{"formula": "α-Ga₂O₃", "sg": "R3̄c", "case": "interstitial H atom, net charge +1 per defect, number density 1 x 10^20/cm^3, scattering by free charge carriers excluded", "xc": "PBEsol (partly with r²SCAN force constants) + T-matrix and Boltzmann transport", "remark": "the same calculation in r2SCAN missed its lab check on dopants that give free carriers; the defect's scattering is probably a little low", "mean phonon-defect scattering rate (1.5 THz) [ns⁻¹]": 0.65, "mean phonon-defect scattering rate (2 THz) [ns⁻¹]": 2.4, "mean phonon-defect scattering rate (3 THz) [ns⁻¹]": 28, "mean phonon-defect scattering rate (4 THz) [ns⁻¹]": 44, "mean phonon-defect scattering rate (6 THz) [ns⁻¹]": 50, "mean phonon-defect scattering rate (8 THz) [ns⁻¹]": 80}
{"formula": "amorphous mixed oxide of indium, gallium and zinc in the atomic proportions 2:1:1", "case": "O atom (bonded to 2 In and 1 Ga; to 2 In, 1 Ga and 1 Zn without the defect; 3.19 Å from the defect) at an O vacancy holding one H (charge +1; as H on metal; the missing O was bonded to 1 In, 1 Ga and 1 Zn; nearest metals Zn at 1.7 Å, In at 2.1 Å, Ga at 2.5 Å, Ga at 3.0 Å and Zn at 3.6 Å)", "xc": "LAK on r²SCAN geometries", "remark": "such values missed their lab check; a learned potential made the glass; includes a lasting rearrangement of the glass", "quadrupole coupling C_Q of ¹⁷O [MHz]": 5.60}
{"formula": "Si", "sg": "Fd3̄m", "case": "ordered alloy with C substituting for 1 of 32 Si atoms, electrically neutral I4̄3m cell of Si₃₁C, tensile test along [111], fully relaxed apart from the imposed strain", "xc": "r²SCAN", "distance between the Si-C neighbours that the load stretches most (at 12.5% tensile strain) [Å]": 2.297, "distance between the Si-C neighbours that the load stretches most (at 12.8% tensile strain) [Å]": 2.407}
{"formula": "InGaZnO₄ in the amorphous state", "case": "In atom (neighbours O at 2.06, 2.12, 2.15, 2.20 and 2.31 Å; nearest metal In at 3.27 Å; 4.99 Å from the defect) at an O vacancy (charge +1; the missing O was bonded to 1 In and 3 Zn; nearest metals Zn at 1.9 Å, Zn at 2.0 Å, In at 2.2 Å, Zn at 2.4 Å and Ga at 3.4 Å)", "xc": "HSE06 on r²SCAN geometries", "remark": "not checked against measurements; a learned potential made the glass; it may ionize in a larger cell; this method's Ga and In couplings were 30 to 70% too small in two measured radicals; the isotropic part lacks core polarization; this form is never the stable one in HSE06", "isotropic ¹¹⁵In hyperfine coupling [MHz]": 233, "principal ¹¹⁵In hyperfine value (smallest in size) [MHz]": 230, "principal ¹¹⁵In hyperfine value (middle in size) [MHz]": 231, "principal ¹¹⁵In hyperfine value (largest in size) [MHz]": 238}
{"formula": "polar orthorhombic HfO₂", "sg": "Pca2₁", "case": "Ta substitutional on Hf, total magnetization (μB): 2 for q = -1, 1 for q = -2", "xc": "HSE", "remark": "one charge is never the lowest (negative U); from an extrapolated curve; such barriers missed their lab check, and real ones can be far lower", "classical capture barrier from the configuration-coordinate curves (electron capture at charge -1) [eV]": 0.44, "Marcus capture barrier (electron capture at charge -1) [eV]": 0.20, "Marcus capture barrier (hole capture at charge -2) [eV]": 1.59}
{"formula": "clean molybdenum (110) surface", "case": "bis(diethylamino)silane adsorbed on a full inhibitor layer of aniline (bound by aniline → C6H6N* + ½ H2; 2.6 per nm²), in-plane cell area 1.54 nm², pressure of the gas 10 Pa", "xc": "transition-state theory on r²SCAN+rVV10", "remark": "not checked against measurements; with estimated vibrations", "log10 of the equilibrium fractional coverage by the intact molecule, ignoring reactions (250 °C)": -8.2}
{"formula": "hydroxylated α-cristobalite SiO₂(101) (single silanols, 4.9 OH/nm²)", "case": "C atom (in CH3Cl2HfO; bonded to 3 H and O) of the adsorbed product of the step O-HfCl3* + MeOH → O-HfCl2(OMe)* + HCl (earlier: HfCl4 binds at O-H and loses Cl as HCl), adsorbed at an areal density of 0.61/nm²", "xc": "r²SCAN ΔSCF on r²SCAN+rVV10 geometries", "remark": "its lab check passed, but had no case like this; the product may have lower forms", "core-level C 1s binding energy (from the vacuum level of the adsorbate-free surface, calibrated to one measured line) [eV]": 291.99}
{"formula": "S substituting for Ti at the metastable form of the coincidence interface of C54 TiSi2(001) with N-terminated TiN(111)", "case": "solute density one per 1.38 nm², 7:19 coincidence cell, 4.2° rotation, TiN strained by -3.1% and -3.6%, cell setting with a shortest and c longest", "xc": "r²SCAN", "remark": "this method missed its lab check; an idealized interface, with no sites tried inside the TiN; the clean interface may be only metastable; the fracture surfaces are metastable; the conductor would break within itself first", "Rice-Wang change in the work of separation per solute atom (negative if embrittling) (solute on the TiSi2 fracture surface) [eV]": -5.14, "change in the work of separation per area (solute on the TiSi2 fracture surface) [J/m²]": -0.60}
{"formula": "CH₃CHCHCH₂_ads on ruthenium (0001)", "xc": "optB88-vdW//rev-vdW-DF2", "remark": "the same calculation in rev-vdW-DF2 missed its lab check", "formation energy (against CH4(g) and H2(g)) [eV]": 2.17}
{"formula": "GaN", "case": "Cr substitutional on Ga, lowest-energy configuration for each charge state", "xc": "DD-r²SCAN", "remark": "not checked against measurements", "relaxation volume (charge -1, Fermi level at the valence band top) [Å³]": 4.5, "relaxation volume (charge -1, Fermi level at the conduction band bottom) [Å³]": -1.5, "slope of the formation energy with tensile biaxial strain in the (001) plane (charge -1, Fermi level at the valence band top) [meV/%]": -98, "slope of the formation energy with tensile strain under uniaxial stress along [100] (charge -1, Fermi level at the valence band top) [meV/%]": -33}
{"formula": "a-Si₃N₄ surface bearing 4.3 NH₂ groups and 4.3 NH groups per nm²", "case": "reaction [C2H4S2]H* + HfCl4 → [C2H4S2]HfCl3* + HCl at a full inhibitor layer of 1,2-ethanedithiol (bound by ethanedithiol + NH2* → C2H5S2* + NH3; 3.4 per nm²), in-plane cell area 1.16 nm², pressure of the gas 10 Pa", "xc": "transition-state theory on r²SCAN+rVV10", "remark": "not checked against measurements; its edge-sharing tetrahedra may be unusually reactive; one patch of a glass that a learned potential made; the reference layer relaxed to a lower form; the slab has a lower form; with estimated vibrations", "Arrhenius activation energy of the reaction from the adsorbed state (250 °C) [eV]": 1.12, "log10 of the prefactor of the reaction from the adsorbed state in s⁻¹ (250 °C)": 13.1, "log10 of the rate constant of the reaction from the adsorbed state in s⁻¹ (250 °C)": 2.3, "log10 of the reverse rate constant in s⁻¹ (250 °C)": 12.5, "log10 of the reaction probability per collision (250 °C)": -3.9}
{"formula": "a shorted capacitor of wurtzite AlN (0001) between W(110) electrodes", "case": "10 cation planes thick, bcc W strained to fit the film, abrupt single-domain model", "xc": "PBEsol on r²SCAN+rVV10 geometries", "remark": "the same calculation in HSE06 missed its lab check", "electron barrier (interface that the polarization points away from) [eV]": 1.68, "electron barrier (interface that the polarization points toward) [eV]": 2.50, "hole barrier (interface that the polarization points away from) [eV]": 2.56, "hole barrier (interface that the polarization points toward) [eV]": 1.74}
{"formula": "Cu", "sg": "Fm-3m", "case": "Y on Cu's site at the extrinsic stacking fault on (111)", "xc": "r²SCAN", "Bader charge of Y (on the site nearest the fault plane) [e]": 1.51, "distance from Y to its nearest atom (on the site nearest the fault plane) [Å]": 2.655, "Bader charge of Y (far from the fault) [e]": 1.51, "distance from Y to its nearest atom (far from the fault) [Å]": 2.655, "relaxation volume (far from the fault) [Å³]": 16.7}
{"formula": "electron-induced heterolytic cleavage FeCl₂ → FeCl⁺ + Cl⁻ in the gas phase", "xc": "ωB97M-V//ωB97X-D3(BJ)", "remark": "not checked against measurements", "thermochemical threshold energy at 0 K [eV]": 9.04}
{"formula": "MgAl₂O₄ in the amorphous state", "case": "reaction Mg-O + H2O → Mg-OH + H-O of one molecule with one Mg-O bond, at one 2.27 Å bond picked for a low transition state, with the attacked Mg bonded to 5 O, and the leaving O to 2 Al and 2 Mg at angles of 86°, 89° and 127° to the bond, at the transition state", "xc": "r²SCAN+rVV10", "remark": "a learned potential made the glass; other bonds change too", "Bader charge of the attacked Mg [e]": 1.69, "Bader charge of the leaving O [e]": -1.58, "Bader charge of the molecule's O [e]": -1.39, "Bader charge of the transferred H [e]": 0.62}
{"formula": "dissociation of adsorbed CH₃C(C)CH₂ into adsorbed CH₂CC and CH₃ on the Al-terminated RuAl(100) surface", "xc": "rev-vdW-DF2", "remark": "this method missed its lab check; a stray imaginary mode, so a lower structure may lie near", "activation barrier from the adsorbed reactant [eV]": 1.39}